With r2SCAN+rVV10, we obtain for one Xe atom in GeSe2 (amorphous) (at one cell's bottleneck, in a ring of 10 Ge and 10 Se atoms, centred 2.48 Å from the nearest atom of the undisturbed glass, closest contact Xe to Se 3.20 Å) (remark: not checked against measurements; a learned potential made the glass; the top is approximate, as no saddle converged) a permeation activation energy EP (maximum along the most favorable pathway through the glass, measured from the free gas) of 0.89 eV, an energy barrier for diffusion along the easiest path through the glass (highest point minus lowest-energy site) of 1.06 eV and a zero-point contribution to the permeation barrier of 0.01 eV.